{"compound": "[GeF₂(OH)₄]²⁻ anion in water", "system": "octahedral, spin multiplicity 1", "method": "ωB97M-V/SMD//B3LYP-D4 with no outer waters", "orbital energy of the HOMO [eV]": -9.998, "ε_LUMO (orbital may be diffuse) [eV]": 0.857, "continuum solvation energy [kJ mol⁻¹]": -936.2, "dipole moment in the center-of-mass frame [D]": 5.69}
{"compound": "amorphous InGaZnO₄ generated with a cooling rate of 3 K/ps", "system": "In atom (bonded to 5 O; 3.76 Å from the defect) at an O vacancy (charge +2; the missing O was bonded to 2 Ga and 2 Zn; nearest metals Ga at 2.1 Å, Zn at 2.2 Å, Zn at 2.3 Å, Ga at 2.3 Å and In at 3.4 Å)", "method": "LAK on r²SCAN geometries", "remark": "such values missed their lab check, which had only other elements; a learned potential made the glass", "¹¹⁵In quadrupole coupling C_Q (eQV_zz/h) [MHz]": -275}
{"compound": "S-substitutional Al in freestanding ML 1T-SnS₂", "method": "rev-vdW-DF2", "remark": "the same atoms are lower as another defect; such values missed their lab check", "(1-/2-) thermodynamic transition level above the valence band edge [eV]": 2.28, "(1-/2-) thermodynamic transition level below the conduction band edge [eV]": -0.80, "ε(-1/-2) − E_vac [eV]": -4.67}
{"compound": "single Cr atom on freestanding 1H-WS₂ monolayer with two adjacent S column vacancies (four S atoms missing)", "method": "rev-vdW-DF2 on r²SCAN+rVV10 geometries", "remark": "not checked against measurements; a lower path may be missing; assumes that the spin changes freely", "barrier to cross the sheet from its landing position [eV]": 1.70}
{"compound": "elementary step COOH* + * → CO* + OH* on Si-terminated TiSi₂(111) in the C54 phase", "method": "harmonic transition-state theory on r²SCAN+rVV10//rev-vdW-DF2", "remark": "the same calculation in rev-vdW-DF2 missed its lab check on barriers", "log10 of the forward rate constant in s⁻¹ at 200 °C": 6.3, "log10 of the forward rate constant in s⁻¹ at 300 °C": 7.7, "log10 of the forward rate constant in s⁻¹ at 400 °C": 8.6, "300 °C reverse rate constant per site at unit coverages, log10(k/s⁻¹)": -4.6}
{"compound": "CCHCHCHCCHC(ads) on Ir(111)", "method": "rev-vdW-DF2", "d_min(C–Ir), adsorbate C to surface Ir [angstrom]": 1.98, "r_max(C–C), adsorbate-internal bonds [angstrom]": 1.47}
{"compound": "gaseous Sn(O)H", "system": "name: hydridooxotin", "method": "ωB97X-D3(BJ)", "harmonic frequency 1 of 3 (lowest to highest) [cm⁻¹]": 388, "harmonic frequency 2 of 3 (lowest to highest) [cm⁻¹]": 582, "harmonic frequency 3 of 3 (lowest to highest) [cm⁻¹]": 1736}
{"compound": "bare Rh(111)", "system": "C atom (in CH; bonded to H, and to 3 Rh of the surface) of reacted CH2 (split into CH (on Rh) and H (on Rh)), coverage 1.01 per nm²", "method": "r²SCAN ΔSCF on r²SCAN+rVV10 geometries", "remark": "not checked against measurements; other products may be lower", "EB(C 1s) + Φ(adsorbate-free surface) − EB(C 1s of C bonded to 4 H in gas-phase CH₄) [eV]": -2.35, "initial-state C 1s binding energy shift (vs. C bound to 4 H in gaseous CH₄, work function of the adsorbate-free surface added) [eV]": 2.69, "screening contribution to the C 1s binding energy shift with respect to C bound to 4 H in gaseous CH₄, with the work function of the adsorbate-free surface added [eV]": -5.04}
{"compound": "H–Si(100)(2×1) with one Si–H bond per dimer atom", "system": "C atom (in C13H17HfO; bonded to 3 C and Hf; one of 2 alike) of the adsorbed product of the step Si-H* + Hf(MeCp)2Me(OMe) → Si-Hf(MeCp)2(OMe)* + CH4, areal coverage of 0.85 per square nanometer", "method": "HSE06 ΔSCF on r²SCAN+rVV10 geometries", "remark": "its lab check passed, but had no case like this; the product may have lower forms", "C 1s XPS binding energy referred to the vacuum level of the surface before adsorption and calibrated to a single measured peak [eV]": 289.83}
{"compound": "amorphous gallium zinc oxide with an atomic Ga:Zn ratio of 2:1", "system": "Ga atom (bonded to 4 O at 1.81 to 1.89 Å), quenched sample no. 2, free of defects", "method": "HSE06 on r²SCAN geometries", "remark": "such values missed their lab check; a learned potential made the glass", "⁷¹Ga quadrupolar coupling constant C_Q [MHz]": 16.1}
{"compound": "removal of NH₂ from gaseous ZrF₃(NH₂) to leave ZrF₃", "method": "B2GP-PLYP-D3(BJ)//ωB97X-D3(BJ)", "remark": "not checked against measurements", "bond cleavage energy at 0 K [eV]": 4.36}
{"compound": "gaseous Cu(OH)(dmap)", "system": "name: (1-dimethylamino-2-propoxo)(hydroxo)copper", "method": "binary-encounter-Bethe (BEB) theory on Hartree-Fock orbitals with an ωB97M-V threshold", "remark": "not checked against measurements; Hartree-Fock's electronic state may differ from DFT's", "Maxwell-averaged electron ionisation rate coefficient ⟨σv⟩ at Te = 2 eV [m³/s]": 3.7e-16, "Maxwell-averaged electron ionisation rate coefficient ⟨σv⟩ at Te = 3 eV [m³/s]": 2.9e-15, "Maxwell-averaged electron ionisation rate coefficient ⟨σv⟩ at Te = 5 eV [m³/s]": 2e-14, "Maxwell-averaged electron ionisation rate coefficient ⟨σv⟩ at Te = 10 eV [m³/s]": 1.2e-13}
{"compound": "fifth intermediate in the aqueous cleavage of the Si-N bond of Si(NH2)2F-NHSiH3 (a cluster model of silicon nitride) by acetic acid", "system": "3 further explicit waters, etchant at 1 mol/L, associative path; at this point: adduct", "method": "ωB97M-V/SMD//B3LYP-D4", "Wiberg bond index of the Si–N bond to the leaving group": 0.50, "net atomic charge of the silicon centre from intrinsic atomic orbitals [e]": 1.80, "leaving N atom charge (IAO) [e]": -0.96}
{"compound": "amorphous SiO₂ with 4.1 OH/nm²", "system": "tricarbonyl(trimethylenemethane)ruthenium adsorbed on a full inhibitor layer of butylphosphonic acid (bound by BuPO3H2 + OH* → PC4H10O3* + H2O; 3.4 per nm²), less one molecule per cell,, slab cell with a surface area of 1.45 nm²", "method": "HSE06-D3(BJ)//r²SCAN+rVV10", "remark": "not checked against measurements; one patch of a glass that a learned potential made; the slab has a lower form", "molecular E_ads, negative for exothermic adsorption [eV]": -0.71}
{"compound": "gas-phase dissociation InCl3(thf)⁺ → InCl2(thf)⁺ + Cl", "system": "thf: tetrahydrofuran", "method": "ωB97M-V//ωB97X-D3(BJ)", "remark": "not checked against measurements", "0 K dissociation energy [eV]": 0.78}
{"compound": "reaction Ti(N(CH3)2)2* → Ti(N(CH3)2)* + N(CH3)2* on Si/Ti-terminated Ti5Si3(0001)", "method": "harmonic transition-state theory on r²SCAN+rVV10//rev-vdW-DF2", "remark": "the same calculation in rev-vdW-DF2 missed its lab check on barriers; run without spin, with rev-vdW-DF2's change with spin added; the program warned about an electronic state", "log10 of the forward rate constant in s⁻¹ at 200 °C": 4.8, "log10 of the forward rate constant in s⁻¹ at 300 °C": 6.2, "log10 of the forward rate constant in s⁻¹ at 400 °C": 7.2, "300 °C reverse rate constant per site at unit coverages, log10(k/s⁻¹)": 6.4}
{"compound": "NbC", "space_group": "Fm-3m", "system": "interstitial H, most stable site, H next to 1 C", "method": "r²SCAN", "partial charge on hydrogen from Bader analysis [e]": -0.22, "hydrogen atomic volume V from Bader partitioning [Å3]": 2.7}
{"compound": "aqueous cleavage of the Si-N bond of SiF2-NH in the ring SiF2NH(SiH2NH)2 (a cluster model of silicon nitride) by HF with H3O⁺", "system": "associative reaction path, 1 M etchant as a preformed complex, 3 added explicit waters", "method": "r²SCAN-D4/SMD//B3LYP-D4", "remark": "this method missed its lab check; rough, as its top isn't a saddle; ωB97M-V's Si-N barriers are far below those from measured etch rates", "Gibbs free energy of activation ΔG‡ at 25 °C for the greatest climb from the reactants or any previously reached minimum [kJ mol⁻¹]": 31.5, "log10 of the Eyring rate constant per bond (s⁻¹) at 25 °C and 1 M preassociated etchant": 7.3}
{"compound": "conversion of [GeF₃(OH)(H₂O)₂] to [GeF₃(OH)₂]⁻ in water by H⁺ dissociation coupled with H₂O elimination", "method": "PBE0-D3(BJ)/SMD//B3LYP-D4 with 12 explicit outer waters", "remark": "the same calculation in ωB97M-V/SMD missed its lab check; the method's mean absolute error on like measurements is 2.2 log units", "pKa (25 °C)": 3.3}
{"compound": "amorphous oxide with a metal composition of In:Ga:Zn = 2:3:1", "system": "Ga atom (bonded to 5 O at 1.86 to 2.12 Å), quenched sample no. 1, free of defects", "method": "LAK on r²SCAN geometries", "remark": "such values missed their lab check; a learned potential made the glass", "⁷¹Ga quadrupolar coupling constant C_Q [MHz]": 9.9}
{"compound": "isolated system of one neutral copper atom and one neutral iodine atom", "system": "lowest-lying state found, taken as positive with the positive pole at I", "method": "scalar-relativistic r²SCAN", "dipole moment at a separation of 0.3 Å [D]": -1.71, "dipole moment at a separation of 0.35 Å [D]": 0.01, "dipole moment at a separation of 0.4 Å [D]": -1.28, "dipole moment at a separation of 0.45 Å [D]": -0.12, "dipole moment at a separation of 0.5 Å [D]": -0.70, "dipole moment at a separation of 0.6 Å [D]": -1.35}
{"compound": "Cp adsorbed on Mo/N-terminated β-Mo2N(001)", "method": "r²SCAN+rVV10//rev-vdW-DF2", "remark": "the same calculation in rev-vdW-DF2 missed its lab check", "ΔE_form (ref. CH₄(g) and H₂(g)) [eV]": 4.45}
{"compound": "Ru(EtCp)(dmpd) adsorbed on Ru(0001) precovered with 10.1 H per nm²", "system": "1.59 nm² cell, dmpd: 2,4-dimethylpentadienyl", "method": "r²SCAN+rVV10//rev-vdW-DF2", "remark": "the same calculation in rev-vdW-DF2 missed its lab check on clean surfaces; the search may have missed a lower arrangement of the layer", "binding energy to the surface (negative if bound) [eV]": -1.65, "adsorption energy relative to that on the clean surface (positive = destabilized) [eV]": 0.28}
{"compound": "gas-phase electron-impact dissociative ionization C₃H₆ + e⁻ → CH₃⁺ + C₂H₃ + 2e⁻", "system": "parent molecule: propene", "method": "ωB97M-V//ωB97X-D3(BJ)", "thermodynamic energy threshold E_thr at 0 K [eV]": 14.07}
{"compound": "aluminum antimonide AlSb", "system": "aluminum-site sodium (Na_Al)", "method": "DD-RSH-CAM", "remark": "this charge state isn't settled", "dNN(Na–Sb) at q = +1 [angstrom]": 2.98, "Na dopant offset from the lattice site at q = +1 [angstrom]": 1.05}
{"compound": "gas-phase dissociative ionization e⁻ + SnMe(OMe)2 → Sn(OMe)2 + CH3⁺ + 2 e⁻", "method": "PBE0-D3(BJ)//ωB97X-D3(BJ)", "remark": "not checked against measurements", "thermodynamic energy threshold E_thr at 0 K [eV]": 10.81}
{"compound": "diamond (C)", "system": "arsenic interstitial (Asᵢ), q = +1, S = 2/2, without phonon–carrier scattering, n_def = 1×10²⁰ cm⁻³", "method": "PBEsol (partly with r²SCAN force constants) + T-matrix and Boltzmann transport", "remark": "the same calculation in r2SCAN missed its lab check on dopants that give free carriers; leaves out scattering by the defect's spin or reorientation; from a small supercell, whose images affect the defect strongly", "mean inverse phonon lifetime at 4 THz from defect-induced force-constant changes alone [ns⁻¹]": 1.6, "mean inverse phonon lifetime at 6 THz from defect-induced force-constant changes alone [ns⁻¹]": 11, "mean inverse phonon lifetime at 8 THz from defect-induced force-constant changes alone [ns⁻¹]": 120, "mean inverse phonon lifetime at 12 THz from defect-induced force-constant changes alone [ns⁻¹]": 170, "mean inverse phonon lifetime at 16 THz from defect-induced force-constant changes alone [ns⁻¹]": 180, "mean inverse phonon lifetime at 24 THz from defect-induced force-constant changes alone [ns⁻¹]": 130}
{"compound": "B ingress at the Si-terminated (10-12) face of TaSi₂", "system": "1.0 B/nm², most stable surface site → most stable subsurface site within the top 2.15 Å", "method": "RPBE on rescaled rev-vdW-DF2 geometries", "remark": "not checked against measurements", "overall classical barrier height (ZPE excluded) [eV]": 1.28}
{"compound": "amorphous HfO2 between TiN(001) electrodes with 5.2 more O per nm²", "system": "O atom (bonded to 1 Ti at 1.80 Å and 2 Hf at 2.08 to 2.21 Å; bonded to the added Ti; 3.9 Å into the amorphous HfO2 from the electrode's outer plane) at Ti on Hf's site (2.6 Å into the amorphous HfO2 from the electrode's outer plane) in a stack", "method": "LAK ΔSCF on r²SCAN geometries", "remark": "atoms' shifts narrowly missed their lab check; one small model of the interface; the stack has a lower, rebuilt form; the oxide's binding energies are probably too high", "Fermi-level-referenced O 1s binding energy (calibrated with one measured line) [eV]": 529.63}
{"compound": "substitutional Pt at a top-layer Al site of the Al-terminated γ-TiAl(110) surface", "system": "reference cell for Miller indices: 4 atoms", "method": "RPBE on rescaled rev-vdW-DF2 geometries", "remark": "the same calculation in rev-vdW-DF2 missed its lab check on pure metals", "reaction energy ΔE for host + Pt(s) → Pt-substituted host + Al(s) [eV]": -1.22, "E_segr from a like site at 5.5 Å depth to this site (negative if exothermic) [eV]": -0.05}
{"compound": "gallium antimonide GaSb", "system": "chromium interstitial (Crᵢ)", "method": "r²SCAN+rVV10", "remark": "a lower state may be missing", "unpaired-spin count for q = +1": 5, "local magnetic moment on the Cr atom in charge state +1, within its PAW sphere [Bohr magnetons]": 3.71}
{"compound": "gaseous TiOCl", "system": "name: chlorooxotitanium", "method": "ωB97M-V//ωB97X-D3(BJ)", "contribution of titanium 4s atomic orbitals to the molecular orbital holding the excess electron in the relaxed anion [%]": 60, "contribution of titanium 3d atomic orbitals to the molecular orbital holding the excess electron in the relaxed anion [%]": 18, "excess-electron orbital weight outside the occupied free-atom shells (relaxed anion) [%]": 18, "r_rms (added-electron orbital, anion at its optimized geometry) [angstrom]": 2.2}